the reactant complex of the gas-phase reaction HfCl4 + cyclo[OSiH2OSiH2] → Hf(OSiH2OSiH2Cl)Cl3, singlet; second reactant: a molecular model of a siloxane ring of two Si; surface modeled: silica by r²SCAN-D4//ωB97X-D3(BJ) (remark: not checked against measurements) -> ΔH_298 with respect to the isolated reactants -81.1 kJ mol⁻¹
aqueous half-reaction [Cu(H3SiO4)(H2O)5]⁺ + e⁻ ⇌ [Cu(H3SiO4)(H2O)] + 4 H2O, ligand, in any protonation state: silicate by PBE0-D3(BJ)/SMD//B3LYP-D4 with 12 explicit outer waters (remark: the method's mean absolute error on like measurements is 0.19 V) -> standard electrode potential relative to the standard hydrogen electrode (SHE) 0.26 V
SiH3SiH2SiH2(a) → SiH2SiH2(a) + SiH3(a), NiSi(111), Ni/Si termination by rev-vdW-DF2 -> transition-state Si–Si bond length for the bond being broken 3.12 Å, magnitude of the imaginary vibrational wavenumber at the saddle point, slab kept rigid 71 cm⁻¹, total net Bader charge of the adsorbed species in the TS geometry 0.26 e, change in forward activation energy on including zero-point energy -0.02 eV
CaF2 [Fm-3m], As on F's site by G0W0@r²SCAN + r²SCAN relaxation energies (remark: an unsure finite-size correction; the host's gap may be too narrow; not converged with the cell's size; not checked against measurements) -> (+4/+3) thermodynamic transition level above the valence band edge 4.77 eV, (+3/+2) thermodynamic transition level above the valence band edge 5.01 eV